| compound | symmetry | system | theory | remark | result | experiment |
|---|---|---|---|---|---|---|
| hexagonal GeSb4Te7 | P-3m1, no. 164 | - | DFT-r2SCAN | - | density 6.12 g/cm³; energy above competing phases 8 meV/atom; cohesive energy 2.61 eV/atom | density 6.503 g/cm³ (trigonal, calculated from lattice parameters) |
| monoclinic Bi7GaV24O72 | C2, no. 5 | - | DFT-r2SCAN | - | volume 14.9 Å³ per atom | - |
| (010)-oriented orthorhombic NiRu2Al3 surface | Cmmm, no. 65 | spin-unpolarized | DFT-r2SCAN | - | work function 4.80 eV | - |
| tetragonal CuFeSe2 | P-42m, no. 111 | - | DFT-r2SCAN | - | net magnetic moment 0.00 μB per atom | - |
| cubic Mg3ZnSe4 | P-43m, no. 215 | V_{Zn}^{×}, Zn-rich conditions | DFT-r2SCAN | - | formation energy 4.46 eV | - |
| (001)-oriented triclinic La17YSc6O36 surface | P1, no. 1 | - | DFT-r2SCAN | may be polar | surface energy 1.22 J/m² | - |
| (111)-oriented triclinic Pb2AuI7 surface | P-1, no. 2 | - | r2SCAN+rVV10 | - | surface energy 0.23 J/m² | - |
| (11-20)-oriented hexagonal TiS surface | P-6m2, no. 187 | - | DFT (LDA) | - | surface energy 2.19 J/m² | - |